| Formula | Space group | Case | Method | Remark | Result |
|---|---|---|---|---|---|
| hafnium orthosilicate | I4₁/amd | titanium–boron defect pair (Ti_Hf–B_Si), lowest-energy configuration for each charge state | r²SCAN | the pair may not be bound; the supercell may bias an open shell's anisotropy; not checked against measurements | slope of the formation energy with tensile biaxial strain in the (001) plane (charge -3, Fermi level at the valence band top) -25 meV/%; slope of the formation energy with tensile strain under uniaxial stress along [100] (charge -3, Fermi level at the valence band top, minimum over orientations) -34 meV/%; slope of the formation energy with tensile strain under uniaxial stress along [100] (charge -3, Fermi level at the valence band top, maximum over orientations) 10 meV/% |
| quartz (silicon dioxide) | P3₂21 | nitrogen–magnesium defect pair (N_O–Mg_Si), lowest-energy configuration for each charge state | HSE | the supercell may bias an open shell's anisotropy; not checked against measurements | slope of the formation energy with tensile biaxial strain in the (001) plane (charge 0) 142 meV/%; slope of the formation energy with tensile strain under uniaxial stress along [100] (charge 0, minimum over orientations) -74 meV/%; slope of the formation energy with tensile strain under uniaxial stress along [100] (charge 0, maximum over orientations) 209 meV/% |
| cubic yttrium(III) oxide | - | vanadium incorporated on the yttrium sublattice, lowest-energy configuration for each charge state | DD-r²SCAN | the supercell may bias an open shell's anisotropy; not checked against measurements | slope of the formation energy with tensile biaxial strain in the (001) plane (charge -1, Fermi level at the valence band top) 46 meV/%; slope of the formation energy with tensile strain under uniaxial stress along [110] (charge -1, Fermi level at the valence band top, minimum over orientations) 6 meV/%; slope of the formation energy with tensile strain under uniaxial stress along [110] (charge -1, Fermi level at the valence band top, maximum over orientations) 31 meV/% |
| rutile stannic oxide | P4₂/mnm | technetium incorporated on the tin sublattice, lowest-energy configuration for each charge state | HSE | the supercell may bias an open shell's anisotropy; not checked against measurements | slope of the formation energy with tensile biaxial strain in the (001) plane (charge +1, Fermi level at the valence band top) 85 meV/%; slope of the formation energy with tensile strain under uniaxial stress along [100] (charge +1, Fermi level at the valence band top) 18 meV/% |
| sinoite (disilicon dinitride oxide) | - | nitrogen–carbon defect pair (N_O–C_N), lowest-energy configuration for each charge state | r²SCAN | the supercell may bias an open shell's anisotropy; not checked against measurements | slope of the formation energy with tensile biaxial strain in the (001) plane (charge +1, Fermi level at the valence band top) 139 meV/%; slope of the formation energy with tensile strain under uniaxial stress along [100] (charge +1, Fermi level at the valence band top) 131 meV/% |
| α-aluminium oxide | R3̄c | hydrogen–hafnium defect pair (Hᵢ–Hf_Al), lowest-energy configuration for each charge state | r²SCAN | the supercell may bias an open shell's anisotropy; not checked against measurements | slope of the formation energy with tensile biaxial strain in the (001) plane (charge -1, Fermi level at the valence band top) -592 meV/%; slope of the formation energy with tensile strain under uniaxial stress along [100] (charge -1, Fermi level at the valence band top, minimum over orientations) -243 meV/%; slope of the formation energy with tensile strain under uniaxial stress along [100] (charge -1, Fermi level at the valence band top, maximum over orientations) -189 meV/% |
| hexagonal lanthanum(III) oxide | P3̄m1 | nitrogen–aluminum defect pair (N_O–Al_La), lowest-energy configuration for each charge state | HSE | the supercell may bias an open shell's anisotropy; not checked against measurements | slope of the formation energy with tensile biaxial strain in the (001) plane (charge +4, Fermi level at the valence band top) -63 meV/%; slope of the formation energy with tensile strain under uniaxial stress along [100] (charge +4, Fermi level at the valence band top, minimum over orientations) -40 meV/%; slope of the formation energy with tensile strain under uniaxial stress along [100] (charge +4, Fermi level at the valence band top, maximum over orientations) 16 meV/% |
| hafnium dioxide | Pca2₁ | titanium–strontium defect pair (Ti_Hf–Sr_Hf), lowest-energy configuration for each charge state | DD-r²SCAN | the pair may not be bound; the supercell may bias an open shell's anisotropy; not checked against measurements | slope of the formation energy with tensile biaxial strain in the (001) plane (charge -4, Fermi level at the valence band top) -350 meV/%; slope of the formation energy with tensile strain under uniaxial stress along [100] (charge -4, Fermi level at the valence band top) -26 meV/% |
| β-silicon nitride | - | vacancy–titanium defect pair (V_N–Ti_Si), lowest-energy configuration for each charge state | DD-r²SCAN | the supercell may bias an open shell's anisotropy; not checked against measurements | slope of the formation energy with tensile biaxial strain in the (001) plane (charge 0) 4 meV/%; slope of the formation energy with tensile strain under uniaxial stress along [100] (charge 0, minimum over orientations) -30 meV/%; slope of the formation energy with tensile strain under uniaxial stress along [100] (charge 0, maximum over orientations) 24 meV/% |
| monoclinic ZrO2 | P21/c | Nb on Zr's site next to Sc on Zr's site, in its lowest form at each charge | r²SCAN | the supercell may bias an open shell's anisotropy; not checked against measurements | slope of the formation energy with tensile biaxial strain in the (001) plane (charge -1, Fermi level at the valence band top) 28 meV/%; slope of the formation energy with tensile strain under uniaxial stress along [100] (charge -1, Fermi level at the valence band top) -29 meV/% |
| rhombohedral LaAlO3 | R-3c | Ca on La's site next to interstitial H, in its lowest form at each charge | HSEsol | rough, as the host's stress is far from linear; the supercell may bias an open shell's anisotropy; not checked against measurements | slope of the formation energy with tensile biaxial strain in the (001) plane (charge +1, Fermi level at the valence band top) -58 meV/%; slope of the formation energy with tensile strain under uniaxial stress along [100] (charge +1, Fermi level at the valence band top, minimum over orientations) -57 meV/%; slope of the formation energy with tensile strain under uniaxial stress along [100] (charge +1, Fermi level at the valence band top, maximum over orientations) 23 meV/% |
| HZO | Pc | lanthanum–fluorine defect pair (La_Hf–F_O), ordered alloy, lowest-energy configuration for each charge state | r²SCAN | the supercell may bias an open shell's anisotropy; not checked against measurements | slope of the formation energy with tensile biaxial strain in the (001) plane (charge -1, Fermi level at the valence band top) -266 meV/%; slope of the formation energy with tensile strain under uniaxial stress along [100] (charge -1, Fermi level at the valence band top) -43 meV/% |
| rutile germanium oxide | - | gallium–gallium defect pair (Ga_Ge–Ga_Ge), lowest-energy configuration for each charge state | HSEsol | the supercell may bias an open shell's anisotropy; not checked against measurements | slope of the formation energy with tensile biaxial strain in the (001) plane (charge -1, Fermi level at the valence band top) -114 meV/%; slope of the formation energy with tensile strain under uniaxial stress along [100] (charge -1, Fermi level at the valence band top) -30 meV/% |
| dicopper oxide | Pn3̄m | zinc–chlorine defect pair (Zn_Cu–Cl_O), lowest-energy configuration for each charge state | HSEsol | the supercell may bias an open shell's anisotropy; not checked against measurements | slope of the formation energy with tensile biaxial strain in the (001) plane (charge +1, Fermi level at the valence band top, minimum over orientations) -64 meV/%; slope of the formation energy with tensile biaxial strain in the (001) plane (charge +1, Fermi level at the valence band top, maximum over orientations) 10 meV/%; slope of the formation energy with tensile strain under uniaxial stress along [110] (charge +1, Fermi level at the valence band top, minimum over orientations) -21 meV/%; slope of the formation energy with tensile strain under uniaxial stress along [110] (charge +1, Fermi level at the valence band top, maximum over orientations) 8 meV/% |
| fluorite calcium fluoride | - | fluorine–vacancy defect pair (Fᵢ–V_Ca), lowest-energy configuration for each charge state | HSE | the supercell may bias an open shell's anisotropy; not checked against measurements | slope of the formation energy with tensile biaxial strain in the (001) plane (charge 0, minimum over orientations) -143 meV/%; slope of the formation energy with tensile biaxial strain in the (001) plane (charge 0, maximum over orientations) -78 meV/%; slope of the formation energy with tensile strain under uniaxial stress along [110] (charge 0, minimum over orientations) -52 meV/%; slope of the formation energy with tensile strain under uniaxial stress along [110] (charge 0, maximum over orientations) -1 meV/% |
| MgO | Fm-3m | Al on Mg's site next to a vacancy of Mg, in its lowest form at each charge | HSEsol | the supercell may bias an open shell's anisotropy; not checked against measurements | slope of the formation energy with tensile biaxial strain in the (001) plane (charge +1, Fermi level at the valence band top, minimum over orientations) 7 meV/%; slope of the formation energy with tensile biaxial strain in the (001) plane (charge +1, Fermi level at the valence band top, maximum over orientations) 47 meV/%; slope of the formation energy with tensile strain under uniaxial stress along [110] (charge +1, Fermi level at the valence band top, minimum over orientations) -8 meV/%; slope of the formation energy with tensile strain under uniaxial stress along [110] (charge +1, Fermi level at the valence band top, maximum over orientations) 22 meV/% |